crystal & space group & case & functional & remark & result \\
\hline
tetragonal barium zirconate & I4/mcm, No. 140 & Au on the Zr site (AuZr), 1 in every 8 substituted & DFT-PBEsol & - & length of lattice vector a 5.909 Å; lattice constant c 8.309 Å; average bond length at the dopant site (6 nearest neighbors) 2.088 Å; volumetric strain based on volume per atom -0.445 % \\
(010)-oriented monoclinic Ga3AlBAs5 surface & Cm, No. 8 & t_film = 7.7 Å & DFT-r2SCAN & - & electron affinity χ 4.17 eV \\
Pt3Pd2Zn4 & P-3m1 & (11-20) surface, 8.5 Å film & PET-OMat-S (machine-learned potential) & - & surface energy per unit area 1.19 J/m2 \\
orthorhombic NbMo3S4Se4 & Pmm2, No. 25 & neutral Mo vacancy (VMo) (site 1 of 3), 24-atom supercell & HSE12s & - & average DOS within approximately ±0.4 eV of the Fermi level 0.501 states/eV per atom \\
(11-20)-oriented trigonal FeCo4Ni surface & P3m1, No. 156 & t_film = 7.4 Å & HSE12 & - & calculated VBM–CBM gap 0.00 eV \\
tetragonal TiCu2Al & P4mm, No. 99 & Hf on the Ti site (HfTi) (site 2 of 3), 1 in every 12 substituted & DFT-PBEsol & - & average DOS within approximately ±0.4 eV of the Fermi level 0.462 states/eV per atom \\
tetragonal Li2TlI3 & P-4m2, No. 115 & - & DFT (LDA) & - & calculated VBM–CBM gap 2.43 eV \\
(110)-oriented orthorhombic TaWN2 surface & Cmc21, No. 36 & t_film = 12.2 Å & DFT (LDA) & doubtful: it includes the strain energy of another functional's geometry & surface energy per unit area 2.92 J/m2 \\
orthorhombic Hf3ZrTi4Ge4 & Amm2, No. 38 & - & DFT-r2SCAN & - & avg. distance from Zr to its 5 NNs 2.779 Å \\
Fe2Co & I4/mmm & (110) surface, 4.0 Å film & DFT-HSE06 & doubtful: the cells may be in different spin or electronic states, so their differences needn't come from the stated change & work function 4.85 eV \\
monoclinic LaBiO4 & P21/c, No. 14 & S on the O site (SO) (site 4 of 4), 1 in every 16 substituted & DD-r2SCANH & - & calculated widest band gap in the vicinity of the Fermi level 2.264 eV; calculated energy separation between the highest filled and lowest empty states 2.260 eV \\
hexagonal BaPtZn & P63/mmc, No. 194 & neutral Pt vacancy (VPt), vs. pure elements, 24 atoms/cell & OFR2 & doubtful: it includes the strain energy of another functional's geometry & formation energy E_f 1.87 eV \\
2H delafossite copper aluminum oxide & - & Ru on the Al site (RuAl), 5.56% Ru-doped & AM05 & - & net μ_spin per cell 1 μ_B; maximum site-projected spin moment 0.726 μ_B \\
Nb2AlC MAX phase & P63/mmc, No. 194 & Re on the Al site (ReAl), 1 in every 8 substituted & DFT-r2SCAN & - & length of lattice vector a 3.104 Å; lattice constant c 13.94 Å; average bond length at the dopant site (12 nearest neighbors) 2.980 Å; volumetric strain based on volume per atom -0.129 % \\
orthorhombic ZrCoZn4 & Pmma, No. 51 & Cu on the Co site (CuCo), 12.5% Cu-doped & DFT-PBEsol & - & average DOS within approximately ±0.4 eV of the Fermi level 0.507 states/eV per atom \\
(100)-oriented tetragonal Sr2TeH2 surface & I4/mmm, No. 139 & t_film = 6.2 Å & mBEEF & doubtful: it includes the strain energy of another functional's geometry & surface energy per unit area 0.96 J/m2 \\
cubic SrCu4Sn & F-43m, No. 216 & Fe on the Cu site (FeCu), 1 in every 16 substituted & MACE-MPA-0 (machine-learned potential) & - & energy of substitution 0.94 eV \\
tialite (aluminum titanate) & - & Se on the Al site (SeAl), 1 in every 12 substituted & DFT-r2SCAN & - & energy of substitution 9.76 eV \\
tetragonal Hf4IrAs & P4/mcc, No. 124 & - & PET-OMat-S (machine-learned potential) & - & atomic volume 19.7 Å^3/atom \\
rhombohedral CdZn4Se4Te & R3m, No. 160 & - & PET-MAD-S 1.6 (machine-learned potential) & - & atomic volume 24.9 Å^3/atom \\
Ga2SnI6 & R3 & sheet, 1 layer & GLLB-SC & doubtful & electron effective mass 0.76 m_e \\
LaRuIn5 & P4/mmm & neutral Ru interstitial, 28-atom cell & optB88-vdW & - & average DOS within approximately ±0.4 eV of the Fermi level 0.474 states/eV per atom \\
orthorhombic Rb2AgBr3 & Pnma, No. 62 & Hg on the Ag site (HgAg), 1 in every 8 substituted & DFT-PBEsol & - & calculated energy separation between the highest filled and lowest empty states 0.000 eV \\
(010)-oriented monoclinic silver antimony sulfide surface & P2/c, No. 13 & t_film = 11.4 Å & DFT-r2SCAN & - & electron affinity χ 3.65 eV \\